First-principles data

r2SCAN meta-GGA run on Cr8Sn intermetallic (space group No. 139) finished: crystal density = 8.042 g/cc, average distance from each atom to its closest neighbor = 2.394 Å, lattice parameter a = 8.733 Å, c = 2.896 Å, mean interatomic distance between chromium and its 14 nearest neighbouring atoms = 2.675 Å
MS0 run on ordered Ta0.5Nb0.5As1.25P0.75 (space group No. 8), Vac_P^{0} defect (next to 3 As, 3 Nb and 2 Ta), 36-atom cell, from the pure elements (remark: doubtful: it includes the strain energy of another functional's geometry) finished: ΔE_f = 2.8 eV
DFT (PBEsol) run on Fe3Sn (space group P63/mmc), Ru substituting for Sn, 1 in 6 (remark: doubtful) finished: lattice parameter a = 5.289 Å, c = 4.215 Å, mean distance between the dopant and its 12 nearest neighbours = 2.595 Å, ΔV_atom/V_atom = -3.305 %
PET-MAD-S 1.6 (machine-learned potential) run on CaRuGa2 intermetallic (space group No. 166) finished: atomic volume = 20 A^3/atom
r2SCAN meta-GGA run on Zr3NbAl12 intermetallic (space group No. 99) finished: lattice parameter a = 3.971 Å, c = 17.09 Å
PET-OMat-S (machine-learned potential) run on Fe2Rh2Pt5 (space group Fmmm) (remark: without LO-TO splitting) finished: top zone-centre optical mode = 220 cm⁻¹
r2SCAN meta-GGA run on Ti2NSb (space group No. 194), (11-20) slab, 8.0 Å film finished: vacuum work function = 3.9 eV
DFT-LDA run on ScPd2Cu intermetallic (space group No. 139) (remark: doubtful: it includes the strain energy of another functional's geometry) finished: enthalpy of formation = -0.7 eV atom⁻¹
DFT-LDA run on CaLa2SnN (calcium lanthanum tin nitride) (space group No. 10) finished: density of states within about 0.4 eV of the Fermi energy = 0.500 states/eV per atom
SOGGA run on Sc2MnC2 (scandium manganese carbide) (space group No. 12), (001) slab, 10.8 Å film (remark: doubtful: it includes the strain energy of another functional's geometry) finished: surface formation energy = 2.3 J/m2
PET-OMAD-S (machine-learned potential) run on NbRuAl2 (space group P4/mmm) finished: elastic stiffness constant C44 = 108.3 GPa, polycrystalline Poisson's ratio ν (Hill average) = 0.269
DFT (PBEsol) run on IrNiCuGa3 intermetallic (space group No. 99) finished: density of states within about 0.4 eV of the Fermi energy = 0.320 states/eV per atom
r2SCAN meta-GGA run on V3Mo4 intermetallic (space group No. 148), Fe_Mo defect (next to 2 Mo and 6 V), 1 in 16 (remark: doubtful) finished: substitutional energy = 0.6 eV
PBEsol+DMFT run on NiAu4 intermetallic (space group No. 87) finished: largest persistent d-electron local moment in the paramagnet = 0.462 μ_B, maximum short-time (τ = 0) d-shell moment = 1.010 μ_B, quasiparticle mass enhancement = 2.188
r2SCAN meta-GGA run on NaCuC2 (sodium copper carbide) (space group No. 123), (110) slab, 15.8 Å film finished: valence band maximum below the vacuum level = 5.2 eV
r2SCAN-L run on Ag2CuInS4 (silver copper indium sulfide) (space group No. 82), Vac_Ag^{0} defect (site 2 of 2), 32-atom cell finished: density of states within about 0.4 eV of the Fermi energy = 0.724 states/eV per atom
SevenNet-l3i5 (machine-learned potential) run on HfTiNi2 (space group P21/m), (100) surface, 9.5 Å film finished: surface formation energy = 1.5 J/m2
HSEsol run on Ru3PtNi2 (space group Pmma) finished: density of states within about 0.4 eV of the Fermi energy = 0.912 states/eV per atom
PET-MAD-S 1.6 (machine-learned potential) run on CaAl2Te4 (calcium aluminum telluride) (space group No. 97) finished: bulk elastic modulus = 29 GPa
HSE06 hybrid DFT run on Ga3P2As (space group No. 186), In_Ga defect (next to 1 As and 3 P), 1 in 24 (remark: doubtful: it includes the strain energy of another functional's geometry) finished: substitutional energy = 0.4 eV
SevenNet-0 (machine-learned potential) run on CaRh2GeP (space group No. 107), (100) slab, 4.0 Å film finished: surface formation energy = 1.1 J/m2
HLE16 run on Sc3PdAg3O8 (scandium palladium silver oxide) (space group No. 12), Vac_Ag^{0} defect (site 2 of 2), 30-atom cell finished: theoretical widest gap in the density of states around E_F = 1.266 eV, theoretical energy of the lowest unoccupied state relative to the highest occupied state = 0.000 eV
r2SCAN meta-GGA run on ordered In0.4Ga0.6P (space group No. 5), Vac_P^{0} defect (site 2 of 3), 30-atom cell finished: average outward displacement of the defect's nearest neighbors = -0.147 Å, largest atomic shift in the host crystal = 0.826 Å
rSCAN run on Zr2WCrMo2 intermetallic (space group No. 12) finished: density of states within about 0.4 eV of the Fermi energy = 0.611 states/eV per atom
r2SCAN meta-GGA run on ErCuSi (erbium copper silicide) (space group No. 194), Lu_Er defect, 1 in 8 (remark: doubtful: it includes the strain energy of another functional's geometry) finished: substitutional energy = 0.1 eV
PBEsol+DMFT run on CoTeS2 (space group R-3m), neutral Co vacancy, 28-atom cell finished: largest persistent d-electron local moment in the paramagnet = 0.057 μ_B, maximum short-time (τ = 0) d-shell moment = 1.298 μ_B
DFT-LDA run on YCuBC (space group No. 129), (100) slab, 8.9 Å film finished: vacuum work function = 3.9 eV
DFT (PBEsol) run on ordered Hg0.75Zn0.25Te (space group No. 160) finished: enthalpy of formation = -0.2 eV atom⁻¹
r2SCAN meta-GGA run on LaScZn2 intermetallic (space group No. 123), Ca_La defect, 1 in 8 finished: density of states within about 0.4 eV of the Fermi energy = 0.822 states/eV per atom
HSE06+D3 run on RhPoBr (space group C2/m), sheet, 3 layers finished: cleavage energy E_cl = 0.3 J/m2
DFT (PBEsol) run on Ca2YAu3 intermetallic (space group No. 65) finished: lowest q = 0 optical phonon frequency ν_opt (minus sign if imaginary) = 34.02 cm⁻¹
r2SCAN meta-GGA run on CsCl-type CaPd (space group Pm-3m), (110) surface, 14.7 Å film finished: vacuum work function = 3.1 eV